DFT results

HSE06 on r2SCAN geometries gives an In atom (bonded to 5 O; 3.24 Å from the defect) at interstitial H (charge -1; as H on metal; nearest metals Ga at 1.8 Å, In at 2.0 Å, Zn at 2.3 Å, Ga at 2.9 Å and In at 3.2 Å) in amorphous InGaZnO4 (remark: such values missed their lab check, which had only other elements; a learned potential made the glass; usually not the lowest form at this charge; includes a lasting rearrangement of the glass) a quadrupole coupling C_Q of ¹¹⁵In of 212 MHz.